formula	symmetry	system	functional	remark	result
TiW<sub>2</sub>	#69	(100) face, 7.8 Å film	PBEsol	-	DOS within ~0.2 eV of E<sub>F</sub> 0.992 states/eV per atom
ordered W<sub>0.5</sub>Mo<sub>0.5</sub>Si<sub>2</sub>	#65	(010) face, 3.9 Å film	PBE	-	DOS within ~0.2 eV of E<sub>F</sub> 1.127 states/eV per atom
Ni<sub>3</sub>Cd<sub>2</sub>Sn<sub>2</sub>	#12	-	PBE	-	DOS within ~0.2 eV of E<sub>F</sub> 0.584 states/eV per atom
Si<sub>3</sub>CGe<sub>2</sub>	#156	(11-20) face, 7.3 Å film	PBEsol	-	DOS within ~0.2 eV of E<sub>F</sub> 0.232 states/eV per atom
Ta2MoCo	Fm-3m	(110) surface, 6.7 Å film	LDA	-	DOS within ~0.2 eV of E<sub>F</sub> 1.053 states/eV per atom; spin polarization near the Fermi level -0.92 %; highest spin moment of any atom 0.646 Bohr magnetons
ordered FeSe<sub>0.5</sub>Te<sub>0.5</sub>	#187	-	PW91	-	DOS within ~0.2 eV of E<sub>F</sub> 0.992 states/eV per atom; spin polarization near the Fermi level -39.22 %; highest spin moment of any atom 2.141 Bohr magnetons
PtSTe	#156	atomically thin sheet, 2 layers	PBE	doubtful	DOS within ~0.2 eV of E<sub>F</sub> 0.185 states/eV per atom
TiNbN2	P-6m2	(11-20) surface, 8.7 Å film	r2SCAN	-	DOS within ~0.2 eV of E<sub>F</sub> 0.595 states/eV per atom
Sc<sub>3</sub>Cd	#194	(0001) face, 13.0 Å film	PBEsol	-	DOS within ~0.2 eV of E<sub>F</sub> 1.753 states/eV per atom
MnP-type NiSi	Pnma	(100) surface, 7.6 Å film	LDA	-	DOS within ~0.2 eV of E<sub>F</sub> 0.556 states/eV per atom
LuCoMnSi<sub>2</sub>	#119	(100) face, 7.7 Å film	PBE	-	DOS within ~0.2 eV of E<sub>F</sub> 0.885 states/eV per atom; spin polarization near the Fermi level -15.31 %; highest spin moment of any atom 2.953 Bohr magnetons
FeB-type TiSi	Pnma	-	rVV10	-	DOS within ~0.2 eV of E<sub>F</sub> 0.295 states/eV per atom
TiNbSi<sub>2</sub>	#71	-	vdW-DF2	-	DOS within ~0.2 eV of E<sub>F</sub> 0.483 states/eV per atom; ⟨v<sub>F</sub>⟩ 5.420 10⁵ m/s
rutile IrO<sub>2</sub>	-	(001) face, 7.9 Å film	PBE	-	DOS within ~0.2 eV of E<sub>F</sub> 0.848 states/eV per atom
NiSnSb<sub>2</sub>	#160	(11-20) face, 6.3 Å film	PBE	-	DOS within ~0.2 eV of E<sub>F</sub> 0.835 states/eV per atom
Cu<sub>3</sub>Zn	#47	(110) face, 8.4 Å film	PBEsol	doubtful	DOS within ~0.2 eV of E<sub>F</sub> 0.316 states/eV per atom
NbSiAs	P4/nmm	(100) surface, 7.0 Å film	r2SCAN	-	DOS within ~0.2 eV of E<sub>F</sub> 0.530 states/eV per atom
Si<sub>2</sub>CGe	#115	(100) face, 8.7 Å film	PBEsol	-	DOS within ~0.2 eV of E<sub>F</sub> 0.204 states/eV per atom
SnPb2Ge3	I-4m2	-	LDA	-	DOS within ~0.2 eV of E<sub>F</sub> 0.146 states/eV per atom
Co	-	thin film exposing the (0001) face, about 12 Å thick, with Ir for the outermost Co	PW91	-	DOS within ~0.2 eV of E<sub>F</sub> 1.098 states/eV per atom; spin polarization near the Fermi level -20.40 %; highest spin moment of any atom 1.623 Bohr magnetons
Nb3B2	P4/mbm	(100) surface, 12.4 Å film	PBE	-	DOS within ~0.2 eV of E<sub>F</sub> 0.522 states/eV per atom
Nb3Sn	-	(111) film, about 7 Å thick, with Au for the outermost Sn	rVV10	doubtful	DOS within ~0.2 eV of E<sub>F</sub> 1.268 states/eV per atom
PdNi<sub>3</sub>	-	thin film exposing the (110) face, about 8 Å thick ({111} on the underlying cubic axes), with In for the outermost Pd	r2SCAN	-	DOS within ~0.2 eV of E<sub>F</sub> 0.934 states/eV per atom; spin polarization near the Fermi level -62.50 %; highest spin moment of any atom 0.809 Bohr magnetons
1T-TiSe2	P-3m1	sheet, 5 layers	optB88-vdW	-	DOS within ~0.2 eV of E<sub>F</sub> 0.282 states/eV per atom